Within TPSS, SrLaInO4 (I4mm) is found to have a formation energy of -2.56 eV/atom. Within RPA@r2SCAN, Ga3Ni4Mg (R-3m) is found to have a formation energy of -0.37 eV/atom. MnK2Cl4Br2 (I4/mmm) was studied in MACE-MPA-0 (machine-learned potential), where its formation energy equals -1.47 eV/atom. NbTaSr4N2O6 (Amm2) was studied in HSE06, where its formation energy equals -2.60 eV/atom. Within SCAN, AgAuAl2O4 (P-6m2) is found to have a formation energy of -2.22 eV/atom. Sn4SbAs2 (P1) was studied in PET-OMat-S (machine-learned potential), where its formation energy equals 0.00 eV/atom. AlVCo (I4mm) was studied in LDA (remark: doubtful: it includes the strain energy of another functional's geometry), where its formation energy equals -0.34 eV/atom. Within PET-OMat-S (machine-learned potential), Al3Hf5 (I4/mcm) is found to have a formation energy of -0.29 eV/atom. Within HSE06, HfPd5Al4 (P4/mmm) is found to have a formation energy of -0.97 eV/atom. PtAg7 (C2/m) was studied in PBEsol, where its formation energy equals 0.00 eV/atom. Within PBEsol, AlGaCu2S4 (I-4) is found to have a formation energy of -0.73 eV/atom. Li2MgSiS4 (Aem2) was studied in r2SCAN, where its formation energy equals -1.19 eV/atom. InGaSeTe (R3m) was studied in r2SCAN+D3(BJ), where its formation energy equals -0.50 eV/atom. Within SCAN, TlAuI4 (C2/m) (remark: doubtful: it includes the strain energy of another functional's geometry) is found to have a formation energy of -0.48 eV/atom. Pd2LaGeSb (P4/nmm) was studied in PBEsol, where its formation energy equals -0.94 eV/atom. Within rVV10, Hf2NbS5Te (P3m1) is found to have a formation energy of -1.31 eV/atom. Within PBEsol, Mg4CsPAs2 (P4/mmm) is found to have a formation energy of -0.66 eV/atom. Tl3AuTi4 (P4/mmm) was studied in rev-vdW-DF2 (remark: doubtful: it includes the strain energy of another functional's geometry), where its formation energy equals -0.03 eV/atom. Within SOGGA, tricobalt boride (I-42m) (remark: doubtful: it includes the strain energy of another functional's geometry) is found to have a formation energy of -0.23 eV/atom. Within r2SCAN, ZnCd2Te3 (Immm) is found to have a formation energy of -0.33 eV/atom. GaZn2AuCa (I4mm) was studied in rev-vdW-DF2 (remark: doubtful: it includes the strain energy of another functional's geometry), where its formation energy equals -0.44 eV/atom. Within PBEsol, In8Ge3 (C2/m) (remark: doubtful: the k-mesh, or the interpolation on it, may be too coarse) is found to have a formation energy of 0.10 eV/atom. Within MACE-MPA-0 (machine-learned potential), CoVNaP2 (I-4m2) is found to have a formation energy of -0.54 eV/atom. Zr2NiBiP (P63/mmc) was studied in PBEsol, where its formation energy equals -0.86 eV/atom.